DFT results

At the r²SCAN level, Y2Al [Pnma] shows a modulus of elasticity in shear of 30.7 GPa, a modulus of elasticity of 78.1 GPa, a ν of 0.27, a volumetric mass density of 4.24 g/cm3, an inverse volume compressibility of 56.3 GPa and a universal elastic anisotropy index of 0.55. Measurements on it find a density of 4.344 g/cm³ (X-ray density).
According to HSE06, marcasite-type RuAs2 [Pnnm] has a calculated smallest direct band-gap energy Eg,dir of 1.56 eV and a calculated SOC-corrected band gap of 0.96 eV. In the lab, it shows a band gap of 0.8 eV.